First-principles data

* aqueous hydrolysis of the silicon model compound Si(OH)3-SiH2SiH3 at the Si-Si bond, associative pathway in pure water, 3 extra explicit H2O: r²SCAN-D4/SMD//B3LYP-D4 (remark: this method missed its lab check) ΔG(separated reactants → reactant complex) at 25 °C 3.8 kJ mol⁻¹, free-energy difference at 25 °C (first intermediate, an adduct, minus separated reactants) 48.3 kJ mol⁻¹, Gibbs free energy of TS2 (Si–Si cleavage and H transfer) relative to the separated reactants at 25 °C 80.0 kJ mol⁻¹, Gibbs free energy change at 25 °C from the separated reactants to the second intermediate, with the bond broken and a new group bonded to the central atom 44.5 kJ mol⁻¹, Gibbs free energy of TS3 (2 H transfers) relative to the separated reactants at 25 °C 45.6 kJ mol⁻¹, ΔG(separated reactants → product complex) at 25 °C -88.2 kJ mol⁻¹
* Ge–Ge bond rupture on OH⁻ attack in aqueous medium (germanium represented by the cluster GeH2(GeH3)–GeH3), no extra explicit waters, [etchant] = 1 mol/L, by an associative mechanism: ωB97M-V/SMD//B3LYP-D4 (remark: this method missed its lab check; with so few waters the separated reactants lie too high, so the etchant seems too reactive) ΔG(separated reactants → reactant complex) at 25 °C 18.3 kJ mol⁻¹, free energy of the Ge–O bond-forming transition state TS1 relative to the isolated reactants at 25 °C 43.8 kJ mol⁻¹, free-energy difference at 25 °C (first intermediate, an adduct, minus separated reactants) 37.8 kJ mol⁻¹, free energy of the Ge–Ge cleavage transition state TS2 at 25 °C relative to the reactants at infinite separation 70.1 kJ mol⁻¹, Gibbs free energy change at 25 °C from the separated reactants to the second intermediate, with the bond broken and a new group bonded to the central atom 25.8 kJ mol⁻¹, Gibbs energy ΔG of transition state 3 (hydrogen transfer step) with respect to infinitely separated reactants at 25 °C 72.3 kJ mol⁻¹
* Ge–Si bond-breaking reaction in the etching of SiGe by aqueous HF2⁻ with NH4⁺, modeled by the GeH(SiH3)2-SiH3 cluster, 3 additional explicit water molecules, 1 M preassociated etchant, direct pathway without adduct formation: ωB97M-V/SMD//B3LYP-D4 (remark: this method missed its lab check) ΔG(separated reactants → reactant complex) at 25 °C 25.9 kJ mol⁻¹, ΔG‡ relative to separated reactants (Ge-F forming, Ge-Si breaking, H transfer, 25 °C) 175.0 kJ mol⁻¹, ΔG(separated reactants → product complex) at 25 °C 21.5 kJ mol⁻¹
* Sn–O bond cleavage by F⁻ in the tin silicate cluster model SnF3-OSi(OH)3 in aqueous solution, plus 3 explicit H2O, etchant conc. 1 M, route beginning with attachment of the incoming group to the metal: PBE0-D3(BJ)/SMD//B3LYP-D4 (remark: this method missed its lab check; includes the metal's uptake of water; the metal may hold too few waters; forms with a further bridge, which can be much lower, were left out) ΔG(separated reactants → reactant complex) at 25 °C -140.7 kJ mol⁻¹, ΔG_TS1 vs. isolated reactants (Sn–F bond making plus 2 H transfers, T = 25 °C) -88.1 kJ mol⁻¹, G(first intermediate) − G(separated reactants) at 25 °C (intermediate with the bond intact and a new non-water group on the metal) -156.8 kJ mol⁻¹, free energy of the hydrogen-transfer transition state TS2 with respect to the isolated reactants at 25 °C -126.7 kJ mol⁻¹, ΔG(separated reactants → Int2) at 25 °C, with the bond still intact and a new ligand other than water on the metal -134.2 kJ mol⁻¹, ΔG(separated reactants → product complex) at 25 °C -141.6 kJ mol⁻¹
* aqueous Zr-O scission with HF as the etching species (Zr(OH)3-OZr(OH)3 cluster for ZrO2), plus 4 explicit H2O, etchant conc. 1 M, route beginning with attachment of the incoming group to the metal: ωB97M-V/SMD//B3LYP-D4 (remark: this method missed its lab check; includes the metal's uptake of water; the metal may hold too few waters; forms with a further bridge, which can be much lower, were left out) ΔG(separated reactants → reactant complex) at 25 °C -90.9 kJ mol⁻¹, free energy of the Zr–F bond-forming transition state TS1 relative to the isolated reactants at 25 °C -61.9 kJ mol⁻¹, G(first intermediate) − G(separated reactants) at 25 °C (intermediate with the bond intact and a new non-water group on the metal) -128.1 kJ mol⁻¹, G(TS2, 2 H transfers) − G(separated reactants) at 25 °C -97.6 kJ mol⁻¹, ΔG(separated reactants → Int2) at 25 °C, with the bond still intact and a new ligand other than water on the metal -139.4 kJ mol⁻¹, Gibbs free energy of TS3 (2 H transfers) relative to the separated reactants at 25 °C -83.4 kJ mol⁻¹
* aqueous-phase Si–P bond scission in the cluster model Si(OH)3–PH2 of P-doped Si, etchant OH⁻, 3 added explicit waters, c(etchant) = 1 mol/L, along the associative path: PBE0-D3(BJ)/SMD//B3LYP-D4 (remark: this method missed its lab check) ΔG(separated reactants → reactant complex) at 25 °C -16.0 kJ mol⁻¹, free energy of TS1 (Si–O formation with H transfer) relative to the isolated reactants at 25 °C 43.4 kJ mol⁻¹, free-energy difference at 25 °C (first intermediate, an adduct, minus separated reactants) 16.3 kJ mol⁻¹, Gibbs free energy change at 25 °C from the separated reactants to the second intermediate, with the bond broken and a new group bonded to the central atom -37.6 kJ mol⁻¹, Gibbs energy ΔG of transition state 3 (hydrogen transfer step) with respect to infinitely separated reactants at 25 °C -27.9 kJ mol⁻¹, ΔG(separated reactants → product complex) at 25 °C -80.1 kJ mol⁻¹
* H3PO4-induced Sn–N bond rupture in the oxidized tin nitride surface model SnF3-NHSn(OH)3 under aqueous conditions, plus 3 explicit H2O, etchant conc. 1 M, route beginning with attachment of the incoming group to the metal: PBE0-D3(BJ)/SMD//B3LYP-D4 (remark: this method missed its lab check; includes the metal's uptake of water; the metal may hold too few waters; forms with a further bridge, which can be much lower, were left out) ΔG(separated reactants → reactant complex) at 25 °C -161.5 kJ mol⁻¹, free energy of the Sn–O bond-forming transition state TS1 relative to the isolated reactants at 25 °C -132.6 kJ mol⁻¹, intermediate free energy referenced to the free reactants (bond not yet broken, entering group other than water bonded to the metal, 25 °C) -176.9 kJ mol⁻¹, free energy of the second transition state (Sn–N bond breaking) relative to the isolated reactants at 25 °C -77.6 kJ mol⁻¹, ΔG(separated reactants → product complex) at 25 °C -190.0 kJ mol⁻¹
* B-N bond hydrolysis of B(NH2)(OH)-NHB(NH2)2 (BN cluster model) in water with H3PO4 assistance, 3 added explicit waters, c(etchant) = 1 mol/L, along the associative path: LC-ωPBE-D3(BJ)/SMD//B3LYP-D4 (remark: this method missed its lab check) ΔG(separated reactants → reactant complex) at 25 °C 6.6 kJ mol⁻¹, free-energy difference at 25 °C (first intermediate, an adduct, minus separated reactants) -9.2 kJ mol⁻¹, ΔG of the second intermediate vs. separated reactants (adduct, 25 °C) -23.0 kJ mol⁻¹, Gibbs energy ΔG of transition state 3 (hydrogen transfer step) with respect to infinitely separated reactants at 25 °C -12.2 kJ mol⁻¹, Gibbs free energy change for forming the third intermediate (adduct) from the isolated reactants at 25 °C -42.8 kJ mol⁻¹, Gibbs free energy change at 25 °C on going from the separated reactants to transition state 4 (breaking of the B-N bond) -0.9 kJ mol⁻¹
* Si(CH2Cl)(CH3)2-OSiH3 (cluster model of a silylated oxide or low-k film) undergoing Si-O bond cleavage by HF in water, 3 added explicit waters, c(etchant) = 1 mol/L, along the associative path: r²SCAN-D4/SMD//B3LYP-D4 (remark: this method missed its lab check) ΔG(separated reactants → reactant complex) at 25 °C 28.7 kJ mol⁻¹, G_rel of the intermediate (adduct, 25 °C, separated reactants as reference) 94.4 kJ mol⁻¹, ΔG(separated reactants → product complex) at 25 °C 20.5 kJ mol⁻¹
* aqueous cleavage of the Si-O bond of Si(OH)2-O in the ring Si(OH)2O(Si(OH)2O)2 (a cluster model of strained SiO2) by water (helped by H3PO4), 3 added explicit waters, c(etchant) = 1 mol/L, along the associative path: PBE0-D3(BJ)/SMD//B3LYP-D4 (remark: this method missed its lab check) ΔG(separated reactants → reactant complex) at 25 °C -6.0 kJ mol⁻¹, ΔG(separated reactants → product complex) at 25 °C 12.7 kJ mol⁻¹
* the aqueous oxidation of the Si-Si bond of SiH2(NH2)-SiH3 (a cluster model of silicon-rich nitride) by H2O2, 3 further explicit waters, etchant at 1 mol/L, multistep oxidation: ωB97M-V/SMD//B3LYP-D4 (remark: this method missed its lab check) ΔG(separated reactants → reactant complex) at 25 °C 19.4 kJ mol⁻¹, free energy at 25 °C of the 1st intermediate, before bond scission, taking the separated reactants as zero 48.9 kJ mol⁻¹, free-energy barrier height of TS2 vs. free reactants (Si–O made, Si–O broken), 25 °C 61.1 kJ mol⁻¹, ΔG of the second intermediate vs. separated reactants (adduct, 25 °C) -16.1 kJ mol⁻¹, ΔG(separated reactants → product complex) at 25 °C -545.7 kJ mol⁻¹
* aqueous-phase Zr–O bond breaking by the OH⁻ anion in zirconium silicate modeled by the Zr(OSiH3)2(OH)-OSiH3 cluster, hydrolytic pathway, 1 M etchant, 3 added explicit waters: ωB97M-V/C-PCM//B3LYP-D4 (remark: this method missed its lab check; includes the metal's uptake of water; the metal may hold too few waters; forms with a further bridge, which can be much lower, were left out) ΔG(separated reactants → reactant complex) at 25 °C -97.6 kJ mol⁻¹, ΔG(separated reactants → product complex) at 25 °C -69.1 kJ mol⁻¹